First-principles data

amorphous Si80Zr9B6Ca5 oxide by r2SCAN+rVV10 (remark: a learned potential made the glass) → dens. 2.470 g cm⁻³, tensile modulus 59.2 GPa, average cation coordination 4.14, mean bond distance 1.717 Å, formation energy E_f -3.01 eV/atom
a-As–Te–Se (5 at.% As, 58 at.% Te and 37 at.% Se) by r2SCAN+rVV10 (remark: a learned potential made the glass) → dens. 5.270 g cm⁻³, tensile modulus 17.6 GPa, mean coordination 2.22, mean bond distance 2.655 Å, formation energy E_f 0.0959 eV/atom